Computed values

Formula & Space group & Case & Functional & Remark & Result \\
\hline
rhombohedral CuPtF6 & R-3 & (10-10) facet, 7.2 Å film & r2SCAN meta-GGA & - & magnetic moment 0.23 μB/atom \\
rhombohedral BaGdO3 & R-3c & (10-10) facet, 3.6 Å film & HSE06 hybrid DFT & doubtful: the cells may differ in a second way, such as a distortion that only some of them made, so their differences needn't come from the stated change & calculated bandgap 0.76 eV \\
orthorhombic Ti3NbGe8 & C222 & Nb-site vanadium, 1 in 4 & SevenNet-0 (machine-learned potential) & - & substitution energy E_sub 0.61 eV \\
Ti4Nb3MoFe4 & P2/m & - & MACE-MPA-0 (machine-learned potential) & - & bulk elastic modulus 162 GPa \\
cubic BaFeO3 & - & - & r2SCAN meta-GGA & - & N(E) within ~0.4 eV of EF 0.160 states/eV per atom; maximum local spin moment 3.407 μ_B \\
monoclinic Hf3ZrO8 & C2/m & neutral Hf monovacancy (site 2 of 2), 36-atom cell & HSE06 hybrid DFT & - & calculated maximum gap around the Fermi energy 2.942 eV; calculated electronic gap between occupied and empty levels 2.104 eV; total magnetization of the cell 4 μ_B; maximum local spin moment 0.857 μ_B \\
hexagonal Nb2Mn3Al & P63/mmc & - & HSE06 hybrid DFT & - & calculated bandgap 0.00 eV \\
Hf4IrAs & P4/mcc & - & r2SCAN meta-GGA & - & ΔHf -0.79 eV/atom \\
MgZn2N2 & P-3m1 & (10-11) surface, 5.1 Å film & PBEsol+D3 & doubtful: it includes the strain energy of another functional's geometry & surface energy γ 1.66 J/m^2 \\
hexagonal Co5Cu & P-6m2 & (11-20) facet, 4.9 Å film & HISS & - & calculated bandgap 0.00 eV \\
Sc6Ga2N & Fm-3m & (111) surface, 15.0 Å film & GGA-PBEsol & - & WF 3.83 eV \\
tetragonal Ti4O5 & I4/m & - & GGA-PBEsol & - & N(E) within ~0.2 eV of EF 0.429 states/eV per atom \\
monoclinic Ag7Cu2 & C2/m & neutral Cu on the Ag site (site 2 of 4), 36-atom cell & r2SCAN meta-GGA & - & N(E) within ~0.4 eV of EF 0.272 states/eV per atom \\
β-Li3VF6 & - & neutral vanadium on the Li site (site 5 of 5), 60-atom cell, from the pure elements & HSE06 hybrid DFT & doubtful: it includes the strain energy of another functional's geometry & E_f 1.78 eV \\
AgHg2GaSe2S2 & Fmm2 & - & HSE06 hybrid DFT & - & calculated bandgap 0.91 eV \\
monoclinic Cu3Si & C2/m & - & vdW-DF3-opt2 & - & N(E) within ~0.4 eV of EF 0.308 states/eV per atom \\
cubic PtNiC6N6 & Fm-3m & neutral N monovacancy, 28-atom cell & MGGAC & - & total magnetization of the cell 4.994 μ_B; maximum local spin moment 1.732 μ_B \\
Ga3Al3As5Sb & Pm & - & HSE06 hybrid DFT & - & calculated maximum gap around the Fermi energy 1.161 eV; calculated electronic gap between occupied and empty levels 1.161 eV \\
monoclinic Rh5Pt7 & C2/m & Pt-site Pd (next to 6 Pt and 6 Rh), 1 in 21 & r2SCAN+SOC & doubtful: it includes the strain energy of another functional's geometry & substitution energy E_sub 0.12 eV \\
tetragonal K3OBr & P4/mbm & (100) facet, 10.9 Å film & mBEEF & - & valence band maximum below the vacuum level 1.83 eV \\
trigonal HgSbAs & P3m1 & - & HSE06 hybrid DFT & - & calculated bandgap 0.00 eV \\
monoclinic U2SbAsSe2 & P21/m & (010) facet, 4.0 Å film & DFT-LDA & - & magnetic moment 0.83 μB/atom \\
Hf3Ni2Zn9 & Immm & - & GGA-PBEsol & - & N(E) within ~0.4 eV of EF 0.481 states/eV per atom \\
orthorhombic CoNi & Pnma & - & AM05 & doubtful: it includes the strain energy of another functional's geometry & ΔHf 0.00 eV/atom \\
half-Heusler ZrNiGe & F-43m & - & HSE06 hybrid DFT & - & electron effective mass m* 0.50 m_0 \\
cubic VMn2Co & Fm-3m & (110) facet, 6.0 Å film & GGA-PBEsol & doubtful & surface energy γ 2.88 J/m^2 \\
Mg3VRh4 & R-3m & - & HSE06 hybrid DFT & doubtful: it includes the strain energy of another functional's geometry & ΔHf -0.67 eV/atom \\
monoclinic FeCo2Pt5Ni2 & P2/m & - & r2SCAN meta-GGA & - & magnetic moment 1.11 μB/atom \\
Mg2TaN3 & C2/c & - & HSE06 hybrid DFT & - & calculated maximum gap around the Fermi energy 2.690 eV; calculated electronic gap between occupied and empty levels 2.690 eV \\
orthorhombic VSnS4 & Imma & (110) facet, 7.4 Å film & DFT-LDA & doubtful: it includes the strain energy of another functional's geometry & surface energy γ 0.38 J/m^2 \\
C40 TiSi2 & P6222 & (0001) facet, 4.4 Å film & DFT-LDA & - & surface energy γ 2.14 J/m^2 \\
hexagonal Pt2Pd7 & P-62m & (10-10) facet, 19.7 Å film & HSE06 hybrid DFT & - & N(E) within ~0.2 eV of EF 1.194 states/eV per atom \\